TaN (No. 189), ε-phase structure
functional: r2SCAN
QTAIM atomic charge of Ta surrounded by 6 N: 1.89 e
QTAIM atomic charge of N surrounded by 5 Ta: -1.69 e
QTAIM atomic charge of Ta surrounded by 3 N: 1.28 e

clean Ta(110), surface Ta atom (bonded to 10 Ta, and to 2 O of the adsorbate; level with the adsorbate-free surface's top heavy atom) beside intact adsorbed hexafluoroacetylacetone (enol), coverage = 0.81/nm2
functional: r²SCAN on r²SCAN+rVV10 geometries
Bader atomic charge q(Ta) in the electronic ground state: 0.46 e
net Bader charge of the core-ionized tantalum atom, core-hole charge included: -0.23 e